Calculated properties

Formula; Space group; Case; Functional; Remark; Result
Co(CO)3(NO) adsorbed on bare NiSi(010), in the setting Pnma, whose b is the shortest axis; -; coverage 0.89 per nm², intact; r2SCAN+rVV10; "partly dissociated, with a bond stretched by over 18%; the thin slab distorts; the surface is metastable, as it has a lower form; a bond of the surface opens"; "shortest bond from adsorbate Co to surface Ni 2.63 Å; shortest bond from adsorbate Co to surface Si 2.44 Å; shortest bond from adsorbate N to surface Ni 2.02 Å; shortest bond from adsorbate C to surface Ni 2.00 Å; shortest bond from adsorbate N to surface Si 1.83 Å; shortest bond from adsorbate O to surface Si 1.71 Å"
protonolysis reaction IrF₆ + HN(CH₃)₂ → Ir(N(CH₃)₂)F₅ + HF in the gas phase; -; -; ωB97X-D3(BJ); spin-contaminated; "reaction entropy at 298 K and 1 bar -8.3 J/(mol K); zero-point contribution to the reaction enthalpy -13.4 kJ/mol"
A-type La₂O₃; -; fluorine at the oxygen position (F(O)), charge-state-specific ground-state geometry; r2SCAN meta-GGA; "its two charges lie on unlike sites or axes; one charge would lose its carrier to a band; not checked against measurements"; "transition level above valence band (+1/-1) 4.23 eV; pressure coefficient of the transition level's height above the valence band (+1/-1) 10 meV/GPa; pressure coefficient of the transition level's depth below the conduction band (+1/-1) -8 meV/GPa"
scandium-doped Hf₀.₅Zr₀.₅O₂ in the polar Pca2_1 phase, Sc on 6.25% of cation sites with compensating V_O on 1.56% of O sites; -; (001) film with εxx = εyy = 0% in the film plane, one quasirandom Hf₁₅Zr₁₅Sc₂O₆₃ supercell, monodomain, index 1 for the long axis, index 3 for the polarization direction relative to fluorite; GGA-PBEsol; not checked against measurements; "piezoelectric constant e33 -1.26 C/m²; piezoelectric constant e31 -1.28 C/m²; piezoelectric constant e32 -1.44 C/m²; piezoelectric constant e15 -0.20 C/m²; piezoelectric constant e24 0.70 C/m²"
ordered Hf₀.₅Zr₀.₅O₂; No. 7; vacancy-silicon pair (V(O)–Si(Hf)), ordered alloy, ground-state structure in each charge state; HSE06 hybrid DFT; not checked against measurements; "lowest principal value of the elastic dipole (positive if it expands the crystal) (charge +2, Fermi level at the valence band top) -11.4 eV; middle principal value of the elastic dipole (positive if it expands the crystal) (charge +2, Fermi level at the valence band top) -4.6 eV; highest principal value of the elastic dipole (positive if it expands the crystal) (charge +2, Fermi level at the valence band top) 3.4 eV"
gas-phase reaction CH2CHCCH → CH2CCCH + H; -; -; a collision-limit estimate on CCSD(T)//PBE0-D3(BJ) with Lindemann falloff; not checked against measurements; log10 of an upper bound on the rate constant in s⁻¹ (300 °C, in 100 Pa of N2) -21.5
an isolated pair of neutral Mg and Zr atoms; -; lowest electronic state found, relative to the separate atoms; scalar-relativistic LDA; not checked against measurements; "interaction energy (0.2 Å apart) 9034.6 eV; interaction energy (0.25 Å apart) 5596.5 eV; interaction energy (0.3 Å apart) 3642.6 eV; interaction energy (0.35 Å apart) 2490.7 eV; interaction energy (0.4 Å apart) 1780.0 eV; interaction energy (0.45 Å apart) 1313.8 eV"
gaseous Ti(OEt)2; -; name: diethoxotitanium; PBE0-D3(BJ)//ωB97X-D3(BJ); not checked against measurements; "vertical ionization energy 6.46 eV; adiabatic ionization energy 6.23 eV; vertical electron affinity 0.32 eV; adiabatic electron affinity 0.39 eV; anion vertical detachment energy 0.40 eV"
amorphous SiO2 with 4.1 OH per nm²; -; "C atom (in a molecule with no bond to the surface; bonded to 3 H and Si; one of 3 alike) of intact adsorbed trimethyl(pyrrolidino)silane, coverage 0.69 per nm²"; r2SCAN ΔSCF on r2SCAN+rVV10 geometries; "not checked against measurements; one small patch, and a learned potential made the glass; the surface is metastable, as it has a lower form; at best metastable, as a reacted form is lower"; "core-level C 1s binding-energy shift (relative to C bonded to 3 H and Si in gaseous SiMe3(NC4H8)) 0.52 eV; initial-state part of the C 1s shift (relative to C bonded to 3 H and Si in gaseous SiMe3(NC4H8)) 1.03 eV; final-state (screening) part of the C 1s shift (relative to C bonded to 3 H and Si in gaseous SiMe3(NC4H8)) -0.51 eV"
V_S–V_S (adjacent, same plane) in free-standing 1T-ZrS₂ monolayer; -; -; HSE06 hybrid DFT; "depends on the cell's size; not checked against measurements"; "formation energy when neutral (from α-S) 6.94 eV; formation energy when neutral (Zr-rich) 1.65 eV; formation energy when neutral (S-rich) 6.94 eV"
Ru–Tl pair (neutral atoms, isolated); -; lowest state found, head-on (180° c.m. scattering), c.m. energies; scalar-relativistic LDA; not checked against measurements; "distance of closest approach (at 300 eV) 0.988 Å; distance of closest approach (at 1000 eV) 0.745 Å; distance of closest approach (at 3000 eV) 0.547 Å"
P–Cd pair (neutral atoms, isolated); -; lowest potential curve found, separated-atom asymptote set to zero; scalar-relativistic MP2; not checked against measurements; "interaction energy (2.2 Å apart) 0.585 eV; interaction energy (2.4 Å apart) 0.240 eV; interaction energy (2.6 Å apart) 0.115 eV"
single H adatom on the Pt(111) surface; -; -; transition-state theory on PBEsol with r2SCAN+rVV10's prefactor; "the same calculation in r2SCAN+rVV10 missed its lab check on barriers; only a scale, as the barrier is under 3 kT"; "rate per path of hopping in the easiest direction (100 °C) 1e+12 s⁻¹; rate per path of hopping in the easiest direction (250 °C) 2.1e+12 s⁻¹; rate per path of hopping in the easiest direction (400 °C) 3.2e+12 s⁻¹"
an isolated pair of neutral Ca and Os atoms; -; lowest electronic state found, relative to the separate atoms; scalar-relativistic Hartree-Fock; not checked against measurements; "interaction energy (0.3 Å apart) 8656.4 eV; interaction energy (0.35 Å apart) 5795.8 eV; interaction energy (0.4 Å apart) 3986.0 eV; interaction energy (0.45 Å apart) 2798.9 eV; interaction energy (0.5 Å apart) 2015.6 eV; interaction energy (0.6 Å apart) 1118.2 eV"
amorphous HfO₂ with a surface OH density of 6.7 nm⁻²; -; "C atom (in C5H9O2; bonded to 2 O and C) of reacted tBuCOOH (split into C5H9O2 (on Hf) and H (on O)), adsorbed at a surface density of 0.84 × 10¹⁴ per cm²"; r2SCAN ΔSCF on r2SCAN+rVV10 geometries; "not checked against measurements; one small patch, and a learned potential made the glass; other products may be lower"; initial-state part of the C 1s shift (relative to C bonded to 2 O and C in gaseous tBuCOOH) -0.16 eV
the aqueous oxidation of the Si-Ge bond of SiF3-GeH3 (a cluster model of SiGe) by H2O2; -; 3 further explicit waters, etchant at 1 mol/L, multistep oxidation; ωB97M-V/SMD//B3LYP-D4; this method missed its lab check; "electronic energy of the reactant complex relative to the separated reactants -23.1 kJ/mol; electronic energy of the first transition state relative to the separated reactants (Si-O forms and H transfer) -12.7 kJ/mol; electronic energy of the intermediate relative to the separated reactants (adduct) -24.4 kJ/mol; electronic energy of the second transition state relative to the separated reactants (Ge-O forms, Si-Ge breaks, O-O breaks and H transfer) 6.9 kJ/mol; electronic energy of the product complex relative to the separated reactants -511.9 kJ/mol"
HgLaPd; No. 189; r2SCAN lattice parameters and atomic positions; r2SCAN with spin–orbit coupling + Boltzmann transport with a constant mean free path; the same calculation in r2SCAN missed its lab check; "ordinary weak-field Hall coefficient at 295 K (negative if electron-like) (field along a) -0.435 ×10⁻¹⁰ m³/C; ordinary weak-field Hall coefficient at 295 K (negative if electron-like) (field along c) 5.21 ×10⁻¹⁰ m³/C; ordinary weak-field Hall coefficient at 295 K (negative if electron-like) (averaged over directions) 1.45 ×10⁻¹⁰ m³/C"
elementary step CCCCC* → CCCC* + C* on CoSi₂(111) with Si termination; -; -; RPBE//rev-vdW-DF2; "not checked against measurements; the surface itself rearranges"; reaction energy (each species adsorbed separately) 1.22 eV
gas-phase reaction SiH2Cl2 + NH3 → SiH2Cl(NH2) + HCl; -; -; r2SCAN-D4//PBE0-D3(BJ); "not checked against measurements; the saddle lies below the separated products; the barrier from the reactants' complex may be much higher"; activation enthalpy at 298 K (one step, from separated reactants) 27.1 kJ/mol
amorphous In-Zn oxide (In:Zn = 1:5); -; In atom (bonded to 5 O at 2.09 to 2.22 Å), defect-free, quenched sample 2; HSE06 on r2SCAN geometries; "such values missed their lab check, which had only other elements; a learned potential made the glass"; quadrupole coupling C_Q of ¹¹⁵In 134 MHz
Sc-doped wurtzite GaN with Sc on 29.2% of cation sites; -; zero stress, one Ga₃₄Sc₁₄N₄₈ special quasirandom structure (SQS), single-domain; r2SCAN+rVV10; -; "clamped-ion piezoelectric constant e33 -0.88 C/m²; internal-strain part of the piezoelectric constant e33 2.46 C/m²; clamped-ion elastic constant C33 371 GPa"
electron-impact ion-pair formation from gas-phase CoI(CO)₃ producing CoI(CO)₂⁻ and CO⁺; -; -; B2GP-PLYP-D3(BJ)//ωB97X-D3(BJ); "not checked against measurements; a ground state's spin is unsure"; thermochemical threshold energy at 0 K 13.64 eV
the reaction CH2CHCHCO* → CH2CHCH* + CO* on Ir(211); -; -; RPBE//rev-vdW-DF2; the saddle is mainly another motion than the bond's breaking; "activation barrier from the adsorbed reactant 0.36 eV; energy of the transition state relative to the gas-phase reactant -2.07 eV"
F on O's site in amorphous In-Ga-Zn oxide (In:Ga:Zn = 1:3:6); -; at an O site originally bonded to Ga at 1.83 Å, Zn at 1.94 Å, Zn at 1.94 Å, Zn at 2.40 Å; HISS; "a learned potential made the glass; not checked against measurements; one site in one model"; transition level below conduction band (+1/-1) -0.26 eV